Simulation summary

We ran r2SCAN on a neutral vacancy on the Sn sublattice (9-fold site) in hexagonal Pd2Sn intermetallic (P-62m) (Sn-rich case, periodic cell with 27 atoms) and found that its formation energy is 2.55 eV.
When a neutral vacancy on the Al sublattice (4-fold site) in tetragonal NbCo2Al3 intermetallic (P4/mmm) (cell size N_atoms = 24) is calculated with HSE06, the density of states within about 0.4 eV of the Fermi level is 0.259 states/eV per atom.